Relaxed structures from a DFT study of the gas-phase protolysis HfF4 + HBr → HfBrF3 + HF

They can include metastable forms and fragments. Learned potentials proposed many of the starting structures.

The products' complex (1 Br, 4 F, 1 H and 1 Hf atoms, singlet), relaxed in ωB97X-D3(BJ):
7
pbc="F F F"
Hf -0.19 0.394 0.511
F 0.009 1.2 2.212
F -1.817 -0.564 0.71
F -0.234 -0.745 -1.629
F -0.319 1.9 -0.638
Br 1.96 -0.973 0.399
H 0.59 -1.211 -1.566
